Computed values

underdense amorphous InGaZnO₄ of density 5.24 g/cm³, O atom (bonded to 2 In and 1 Ga; 3.42 Å from the defect) at an O vacancy holding one H (charge -1; as H on metal; the missing O was bonded to 1 In and 2 Zn; nearest metals In at 1.7 Å, Zn at 1.8 Å, Zn at 1.9 Å, Zn at 2.5 Å and Zn at 3.2 Å) | LAK on r2SCAN geometries (remark: such values missed their lab check; a learned potential made the glass; metals trap two of the electrons, and in HSE06 such forms are almost never as stable as charge +1) | quadrupole coupling C_Q of ¹⁷O 5.21 MHz